Simulation summary

PBEsol (partly with r2SCAN force constants) + T-matrix and Boltzmann transport run on 3C-SiC (space group F-43m), Se on C's site, charge +2, no free-carrier scattering (remark: the same calculation in r2SCAN missed its lab check on dopants that give free carriers; the defect's scattering is probably a little low; may not be converged in the phonon mesh; rough, as it's largely extrapolated to long waves) finished: lattice thermal conductivity (LTC) with 1 × 10^21 defects/cm^3 at room temperature = 71.8 W m⁻¹ K⁻¹
GGA-PBEsol run on antipolar orthorhombic (Pbca) ZrO2 with Y on 12.5% of the cation sites and compensating vacancies on 3.12% of the O sites, with the dopants filling adjacent cation planes in turn, normal to the polar phase's c axis, supercell of Zr28Y4O62, σ_ij = 0 for all components finished: minimum pseudocubic lattice parameter = 5.076 Å, intermediate pseudocubic lattice constant = 5.130 Å, length of the longest pseudocubic cell edge = 5.231 Å
r²SCAN run on low-density non-crystalline InGaZnO4 (mass density 4.75 g/cm³), Ga atom (bonded to 4 O; 3.21 Å from the defect) at an O vacancy holding one H (charge -1; as H on metal; the missing O was bonded to 2 In and 1 Ga; nearest metals Ga at 1.7 Å, In at 2.6 Å, Ga at 3.2 Å, Zn at 3.3 Å and In at 3.5 Å) (remark: not checked against measurements; a learned potential made the glass; it may ionize in a larger cell; metals trap two of the electrons, and in HSE06 such forms are almost never as stable as charge +1; without the cell's charged background, about 0.2 eV higher per unit of positive charge; with the core hole its sign may differ) finished: Ga 1s XPS binding energy shift (initial-state approximation) referenced to the mean of all Ga sites in the defect-free film = -0.64 eV, Ga 1s BE shift (initial state only, same atom, defective minus pristine) = -0.42 eV
HSE06 (partly with r2SCAN force constants) + T-matrix and Boltzmann transport run on zinc-blende BN, H_i, +1 charge state, 1 × 10²⁰ defects per cm³, excluding phonon scattering by free carriers (remark: the same calculation in r2SCAN missed its lab check on dopants that give free carriers; the defect's scattering is probably a little low; from a small supercell, whose images affect the defect strongly; rough, as an atom is too loosely held to be harmonic) finished: average rate of phonon scattering by defects at 3 THz = 0.27 ns⁻¹, average rate of phonon scattering by defects at 4 THz = 1.0 ns⁻¹, average rate of phonon scattering by defects at 6 THz = 12 ns⁻¹, average rate of phonon scattering by defects at 8 THz = 170 ns⁻¹, average rate of phonon scattering by defects at 12 THz = 97 ns⁻¹, average rate of phonon scattering by defects at 16 THz = 50 ns⁻¹
harmonic transition-state theory on RPBE//rev-vdW-DF2 run on the reaction SiI3OC(CH3)(CHC(CH3)(O))* → acac* + SiI3* on Co/Si-terminated CoSi(100), acac: acetylacetonate (remark: only an estimate, as no saddle converged; further bonds break past the saddle) finished: log10 of the site-normalized backward rate constant in s⁻¹ at unit coverages, 300 °C = -2.6, log₁₀ of the surface reaction probability per collision from the gas phase at 300 °C = -7.6
ωB97M-V/SMD//B3LYP-D4 run on fourth transition state in the aqueous oxidation of the Ge-Ge bond of GeF3-GeH3 (a cluster model of germanium) by peracetic acid, 3 further explicit waters, etchant at 1 mol/L, multistep oxidation; at this point: Ge-O forms, Ge-O breaks, O-O breaks and H transfer finished: intrinsic atomic orbital (IAO) charge on the Ge center = 1.10 e, IAO atomic charge on the departing Ge atom = 0.79 e, forming-bond Ge–O Wiberg index = 0.34
transition-state theory on optB88-vdW//r2SCAN+rVV10 run on clean Cu(111), MoCl5 adsorbed on a full inhibitor layer of ethanol (bound by EtOH → C2H5O* + ½ H2; 4.7 per nm²), less one molecule per cell,, 1.48 nm² slab cell, gas phase at 10 Pa (remark: not checked against measurements; the inhibitors move aside, over an unknown barrier; with estimated vibrations) finished: log10 of the equilibrium fractional coverage by the intact molecule at 400 °C, ignoring reactions = 0.0
PBEsol on HSE06 geometries run on β-Si3N4, Ti_Si, charge -1, spin 1/2, about Cs symmetry, nucleus: Si with 4 N at 1.67 to 1.76 Å, 2.97 Å from the atom with the most spin finished: ∫(ρ↑ − ρ↓) dV over the atom's Voronoi cell = 0.008 electrons
HSE06 ΔSCF on r2SCAN+rVV10 geometries run on Si(100)-(2×1) with two Cl atoms per dimer, one at each end, F atom (bonded to Hf; F-Hf 1.88 Å; one of 3 alike) of intact adsorbed HfF4, surface coverage 0.85 nm⁻² (remark: its lab check passed, but had no case like this; at best metastable, as a reacted form is lower) finished: binding energy E_b of the fluorine 1s level with respect to the vacuum level of the surface without adsorbates (calibrated to one measured line) = 690.42 eV
transition-state theory on rev-vdW-DF2//r2SCAN+rVV10 run on clean W(110), reaction Si2Cl6 → Si(SiCl3)Cl2* + Cl* at a full inhibitor layer of butanethiol (bound by BuSH → C4H9* + S* + ½ H2; 2.7 per nm²), 1.48 nm² slab cell, gas phase at 10 Pa (remark: not checked against measurements; from a constrained structure, not a true saddle; the product can fall back, so it assumes a further step that takes 1 s; the true top may be higher; with estimated vibrations) finished: log10 of the net rate per site in s⁻¹ at 250 °C, ignoring competing reactions = -13.0, log10 of the net rate per site in s⁻¹ at 400 °C, ignoring competing reactions = -13.3, log10 of the net rate per site in s⁻¹ at 550 °C, ignoring competing reactions = -13.5
r²SCAN run on gallium zinc oxide (amorphous, 1 Ga per 2 Zn), Zn atom (neighbours O at 1.93, 2.00 and 2.01 Å; H at 1.65 Å; nearest metal Zn at 2.66 Å; 1.65 Å from the defect) at an O vacancy holding one H (charge -1; as H on metal; the missing O was bonded to 2 Ga and 1 Zn; nearest metals Ga at 1.6 Å, Ga at 1.7 Å, Zn at 2.1 Å, Zn at 2.6 Å and Zn at 3.5 Å) (remark: such values missed their lab check; a learned potential made the glass; metals trap two of the electrons, and in HSE06 such forms are almost never as stable as charge +1) finished: C_Q(⁶⁷Zn) = 19.4 MHz, EFG asymmetry parameter η = 0.57
ωB97M-V//ωB97X-D3(BJ) run on product complex of the gas-phase ligand exchange Co(tmeda)Cl2 + AlH3 → CoH(tmeda)Cl + AlH2Cl, quartet; tmeda: tetramethylethylenediamine (remark: not checked against measurements) finished: ΔH(298 K) relative to separated reactants = -131.9 kJ mol⁻¹